Calculated properties

DFT-LDA run on In₄GaN₅ (No. 44) finished: formation energy per atom = -0.29 eV per atom
revTPSS run on NbFeAs (No. 216) finished: electron effective mass = 0.30 m_e
r2SCAN+rVV10 run on AlSnTe3 (P-31m), +2% biaxial strain in the (0001) plane finished: average volume per atom = 33.2 A^3/atom
r2SCAN meta-GGA run on Be₂HgZn₃Te₆ (No. 156) finished: reciprocal of the direction-averaged inverse hole effective mass = 0.318 m_e